Calculated properties

DFT (r2SCAN) predicts that GaP in P63mc, No. 186 (wurtzite structure, in tension along [0001], other stresses relaxed) has a deformation energy ΔE at 15% strain in tension of 197.3 meV atom⁻¹, a deformation energy ΔE at 16.2% strain in tension of 222.5 meV atom⁻¹ and a deformation energy ΔE at 17.5% strain in tension of 247.2 meV atom⁻¹.
DFT (r2SCAN) predicts that F2Mg in P42/mnm, No. 136 (rutile-type structure, in shear on (010) along [001], other stresses relaxed) has a deformation energy (1.4% strain in shear) of 0.4 meV atom⁻¹, a deformation energy (3.5% strain in shear) of 2.4 meV atom⁻¹, a deformation energy (7% strain in shear) of 9.5 meV atom⁻¹, a deformation energy (10.5% strain in shear) of 21.3 meV atom⁻¹, a deformation energy (14% strain in shear) of 37.4 meV atom⁻¹ and a deformation energy (17.5% strain in shear) of 57.6 meV atom⁻¹.
DFT (r2SCAN) gives Al2Pt in Fm-3m, No. 225 (fluorite-type structure, in shear on (111) along [11-2], other stresses relaxed) (remark: past the first instability in r2SCAN) a deformation energy (35% strain in shear) of 278.9 meV atom⁻¹.
DFT (r2SCAN) gives NbAl3 in I4/mmm (D022 structure, in tension along [111], other stresses relaxed) a deformation energy ΔE at 1% strain in tension of 1.3 meV atom⁻¹, a deformation energy ΔE at 2.5% strain in tension of 8.0 meV atom⁻¹, a deformation energy ΔE at 5% strain in tension of 30.0 meV atom⁻¹, a deformation energy ΔE at 7.5% strain in tension of 63.5 meV atom⁻¹, a deformation energy ΔE at 10% strain in tension of 106.1 meV atom⁻¹ and a deformation energy ΔE at 12.5% strain in tension of 155.4 meV atom⁻¹.
DFT (r2SCAN) gives NTi in Fm-3m, No. 225 (in biaxial tension in (110), equal strains in the plane, free along its normal) (remark: run without spin, though a magnetic state lies lower at the highest stress; past the first instability in r2SCAN) a strain energy Es at biaxial strain ε = 8% of 200.2 meV atom⁻¹.
DFT (r2SCAN) gives InN in P63mc, No. 186 (wurtzite structure, in shear on (0001) along [1-100], other stresses relaxed) a deformation energy (36.8% strain in shear) of 256.8 meV atom⁻¹ and a deformation energy (38.5% strain in shear) of 273.0 meV atom⁻¹.
DFT (r2SCAN) gives WC in P-6m2 (WC-type structure, in compression along [2-1-10], other stresses relaxed) an energy increase ΔE over the unstrained state at 12% compressive strain of 424.4 meV atom⁻¹, an energy increase ΔE over the unstrained state at 14% compressive strain of 609.5 meV atom⁻¹, an energy increase ΔE over the unstrained state at 16% compressive strain of 838.2 meV atom⁻¹, an energy increase ΔE over the unstrained state at 18% compressive strain of 1112.3 meV atom⁻¹ and an energy increase ΔE over the unstrained state at 20% compressive strain of 1416.7 meV atom⁻¹.
DFT (r2SCAN) predicts that an ordered alloy with Se on 1 of 16 Si sites in Si in Fd-3m (neutral Si15Se cell of symmetry R3m, in shear on (111) along [11-2], other stresses relaxed) (remark: the structure may change to another form before the highest stress; the cell distorts with no load, and only one orientation of that was followed; a metastable form, as the cell has a lower one with no load) has a deformation energy (12.2% strain in shear) of 29.7 meV atom⁻¹, a deformation energy (15.8% strain in shear) of 46.5 meV atom⁻¹, a deformation energy (19.2% strain in shear) of 67.0 meV atom⁻¹, a deformation energy (22.8% strain in shear) of 91.0 meV atom⁻¹, a deformation energy (26.2% strain in shear) of 118.3 meV atom⁻¹ and a deformation energy (29.8% strain in shear) of 148.9 meV atom⁻¹.